DFT results

Q: What does transition-state theory on optB88-vdW//r2SCAN+rVV10 give for the reaction [C2H3O2]* + Ru(EtCp)2 → EtCp* + [C2H3O2]Ru(EtCp)* (Ru(EtCp)2 = bis(ethylcyclopentadienyl)ruthenium) at a full inhibitor layer of acetic acid (bound by AcOH → C2H3O2* + ½ H2; 7.4 per nm²), less one molecule per cell, on bare W(110) (1.48 nm² cell, gas at 10 Pa) (remark: not checked against measurements; from a constrained structure, not a true saddle; with estimated vibrations)?
A: The log10 of the rate constant of the reaction from the adsorbed state in s⁻¹ (250 °C) is -51.3.

Q: What does transition-state theory on optB88-vdW//r2SCAN+rVV10 give for the reaction [C2H3O2]* + Ru(C6H6)(chd) → [C2H3O2]Ru(C6H6)* + chd (Ru(C6H6)(chd) = (benzene)(1,3-cyclohexadiene)ruthenium) at a full inhibitor layer of acetic acid (bound by AcOH → C2H3O2* + ½ H2; 7.6 per nm²), less one molecule per cell, on clean Ru(0001) surface (1.57 nm² cell, gas at 10 Pa) (remark: not checked against measurements; from a constrained structure, not a true saddle; with estimated vibrations)?
A: The log10 of the rate constant of the reaction from the adsorbed state in s⁻¹ (250 °C) is -11.6.

Task: estimate the transition-state theory on HSE06-D3(BJ)//r2SCAN+rVV10 result for the reaction O-H* + MoOCl4 → O-MoCl4(OH)* on amorphous MoO3 with 4.1 OH per nm² (a model of molybdenum's native oxide) (1.46 nm² cell, gas at 10 Pa) (remark: r2SCAN+rVV10 missed its lab check on sticking probabilities; an upper limit; from a constrained structure, not a true saddle; one patch of a glass that a learned potential made; with estimated vibrations).
Answer: log10 of the rate constant of the reaction from the adsorbed state in s⁻¹ (250 °C) -1.4

Q: What does transition-state theory on optB88-vdW//r2SCAN+rVV10 give for the reaction ZrCl4 → ZrCl3* + Cl* on OH-terminated amorphous HfO₂ (6.7 OH nm⁻²) (1.19 nm² cell, gas at 10 Pa) (remark: r2SCAN+rVV10 missed its lab check on sticking probabilities; includes a surface proton's move; one patch of a glass that a learned potential made)?
A: The log10 of the rate constant of the reaction from the adsorbed state in s⁻¹ (250 °C) is 5.2.

Task: estimate the transition-state theory on rev-vdW-DF2//r2SCAN+rVV10 result for the reaction WCl5 → WCl4* + Cl* at a full inhibitor layer of butanethiol (bound by BuSH → C4H9S* + ½ H2; 5.6 per nm²) on clean TiN(100) surface (1.78 nm² cell, gas at 10 Pa) (remark: not checked against measurements; from a constrained structure, not a true saddle; the inhibitors move aside, over an unknown barrier; the reference layer relaxed to a lower form; the top may be a constrained point on the way into the layer; with estimated vibrations).
Answer: log10 of the rate constant of the reaction from the adsorbed state in s⁻¹ (400 °C) -9.3

Q: What does transition-state theory on optB88-vdW//r2SCAN+rVV10 give for the reaction Mo(CO)6 → Mo(CO)5* + CO at a full inhibitor layer of isopropanol (bound by iPrOH + OH* → C3H7O* + H2O; 3.6 per nm²), less one molecule per cell, on OH-terminated amorphous Al₂O₃ (7.2 OH nm⁻²) (1.11 nm² cell, gas at 10 Pa) (remark: not checked against measurements; one patch of a glass that a learned potential made; the slab has a lower form; with estimated vibrations)?
A: The log10 of the rate constant of the reaction from the adsorbed state in s⁻¹ (250 °C) is -3.0.

Q: What does transition-state theory on optB88-vdW//r2SCAN+rVV10 give for the reaction Ru(tmm)(CO)3 → Ru(tmm)(CO)2* + CO (Ru(tmm)(CO)3 = tricarbonyl(trimethylenemethane)ruthenium) at a full inhibitor layer of butyl(dimethylamino)dimethylsilane (bound by SiMe2(nBu)(NMe2) + H* → SiC6H15* + C2H7N; 2.1 per nm²), less one molecule per cell, on OH-terminated amorphous SiO₂ (4.1 OH nm⁻²) (1.45 nm² cell, gas at 10 Pa) (remark: not checked against measurements; one patch of a glass that a learned potential made; the slab has a lower form; with estimated vibrations)?
A: The log10 of the rate constant of the reaction from the adsorbed state in s⁻¹ (250 °C) is -4.0.

Task: estimate the transition-state theory on HSE06-D3(BJ)//r2SCAN+rVV10 result for the reaction Mo(CO)6 → Mo(CO)5* + CO at a full inhibitor layer of 1,2,4-triazole (bound by triazole + NH2* → C2H2N3* + NH3; 3.4 per nm²) on amorphous Si3N4 with 4.3 NH2 and 4.3 NH per nm² (1.16 nm² cell, gas at 10 Pa) (remark: not checked against measurements; its edge-sharing tetrahedra may be unusually reactive; one patch of a glass that a learned potential made; the slab has a lower form; with estimated vibrations).
Answer: log10 of the rate constant of the reaction from the adsorbed state in s⁻¹ (250 °C) -4.6

Q: What does transition-state theory on HSE06-D3(BJ)//r2SCAN+rVV10 give for the reaction O-H* + Ru(EtCp)2 → O-Ru(EtCp)* + EtCpH (Ru(EtCp)2 = bis(ethylcyclopentadienyl)ruthenium) at a full inhibitor layer of (dimethylamino)trimethylsilane (bound by SiMe3(NMe2) + H* → SiC3H9* + C2H7N; 3.4 per nm²), less one molecule per cell, on Si(100)-(2×1), with one OH and one H on each dimer, and every OH on the same side of the row (1.18 nm² cell, gas at 10 Pa) (remark: not checked against measurements; a higher saddle may lie on the way; a spectator ligand has slipped on or left its metal; an unconfirmed saddle; with estimated vibrations)?
A: The log10 of the rate constant of the reaction from the adsorbed state in s⁻¹ (250 °C) is -29.0.

Task: estimate the transition-state theory on HSE06-D3(BJ)//r2SCAN+rVV10 result for the reaction O-[C4H12NSi]* + TiCl4 → O-TiCl3* + [C4H12NSi]Cl* at a full inhibitor layer of bis(dimethylamino)dimethylsilane (bound by SiMe2(NMe2)2 + H* → SiC4H12N* + C2H7N; 2.0 per nm²), less one molecule per cell, on OH-terminated amorphous TiO₂ (4.1 OH nm⁻²) (1.46 nm² cell, gas at 10 Pa) (remark: not checked against measurements; one patch of a glass that a learned potential made; with estimated vibrations).
Answer: log10 of the rate constant of the reaction from the adsorbed state in s⁻¹ (250 °C) 2.8

Q: What does transition-state theory on rev-vdW-DF2//r2SCAN+rVV10 give for the reaction triazole → C2H2N3* + H* (by C-H scission; triazole = 1,2,4-triazole) on clean Cu(111) surface (0.88 nm² cell, gas at 10 Pa) (remark: this method missed its lab check on sticking probabilities; with estimated vibrations)?
A: The log10 of the rate constant of the reaction from the adsorbed state in s⁻¹ (250 °C) is 2.4.

Task: estimate the transition-state theory on rev-vdW-DF2//r2SCAN+rVV10 result for the reaction O-H* + Hf(NEtMe)4 → O-Hf(NEtMe)3* + HNEtMe (Hf(NEtMe)4 = tetrakis(ethylmethylamido)hafnium) on hydroxylated ZrO₂(1̄11) in the monoclinic phase, with 4.5 bridging OH/nm² (1.33 nm² cell, gas at 10 Pa) (remark: this method missed its lab check on sticking probabilities; includes a rearrangement of the surface; with estimated vibrations).
Answer: log10 of the rate constant of the reaction from the adsorbed state in s⁻¹ (250 °C) 11.3

Task: estimate the transition-state theory on optB88-vdW//r2SCAN+rVV10 result for the reaction Ru(acac)2(CO)2 → Ru(acac)(CO)2* + acac* (Ru(acac)2(CO)2 = bis(acetylacetonato)dicarbonylruthenium) on amorphous Ta2O5 with 4.7 OH per nm² (1.27 nm² cell, gas at 10 Pa) (remark: r2SCAN+rVV10 missed its lab check on sticking probabilities; crowded by its periodic images; from a constrained structure, not a true saddle; one patch of a glass that a learned potential made; the slab has a lower form; with estimated vibrations).
Answer: log10 of the rate constant of the reaction from the adsorbed state in s⁻¹ (250 °C) -6.1